Computed values

According to r²SCAN, Co1 Nb1 Ni1 Rh1 (Pmmm) has a volume-normalized absorption cross section of a small nanosphere in water (400–700 nm) of 6.4 μm²/μm³ and a volume-normalized absorption cross section of a small nanosphere in water (700–1350 nm) of 1.8 μm²/μm³. According to r²SCAN, Ge2 H1 Ni6 (Fm-3m) has a volume-normalized absorption cross section of a small nanosphere in water (400–700 nm) of 20 μm²/μm³ and a volume-normalized absorption cross section of a small nanosphere in water (700–1350 nm) of 2.4 μm²/μm³. According to r²SCAN+U, Bi1 Mn6 O12 P1 (F-43m) has a volume-normalized absorption cross section of a small nanosphere in water (400–700 nm) of 8.0 μm²/μm³ and a volume-normalized absorption cross section of a small nanosphere in water (700–1350 nm) of 5.5 μm²/μm³. According to r²SCAN, Cu2 La1 Pt1 (R3m) has a volume-normalized absorption cross section of a small nanosphere in water (400–700 nm) of 17 μm²/μm³ and a volume-normalized absorption cross section of a small nanosphere in water (700–1350 nm) of 6.0 μm²/μm³. According to r²SCAN+rVV10, La2SnBi (Cmcm) has a volume-normalized absorption cross section of a small nanosphere in water (400–700 nm) of 13 μm²/μm³ and a volume-normalized absorption cross section of a small nanosphere in water (700–1350 nm) of 5.3 μm²/μm³. At the r²SCAN level, Ba2 Ga6 Rh1 Ru1 (Immm) shows a volume-normalized absorption cross section of a small nanosphere in water (400–700 nm) of 12 μm²/μm³ and a volume-normalized absorption cross section of a small nanosphere in water (700–1350 nm) of 3.8 μm²/μm³. According to r²SCAN, Cu4 Ge3 Si1 Sr2 (P-4m2) has a volume-normalized absorption cross section of a small nanosphere in water (400–700 nm) of 28 μm²/μm³ and a volume-normalized absorption cross section of a small nanosphere in water (700–1350 nm) of 5.3 μm²/μm³. At the r²SCAN level, In1 N1 Y3 (Pm-3m) shows a volume-normalized absorption cross section of a small nanosphere in water (400–700 nm) of 16 μm²/μm³ and a volume-normalized absorption cross section of a small nanosphere in water (700–1350 nm) of 2.0 μm²/μm³.